We ran SevenNet-0 (machine-learned potential) on Ba<sub>2</sub>MgCdPt<sub>4</sub>In<sub>2</sub> (space group C222, #21) and found that its heat of formation is -0.71 eV/atom.

We ran SevenNet-0 (machine-learned potential) on CoNi<sub>2</sub>Ga<sub>3</sub> (space group P4/mmm, #123) and found that its heat of formation is -0.35 eV/atom.

We ran DFT-PBEsol on RbLiTe (space group P-6m2) and found that its heat of formation is -0.99 eV/atom.

We ran BEEF-vdW on L12 TiNi3 (space group Pm-3m) and found that its heat of formation is -0.45 eV/atom. Experimentally, TiNi3 (D024, P63/mmc) has a formation enthalpy of -140 kJ/mol, or -0.363 eV/atom.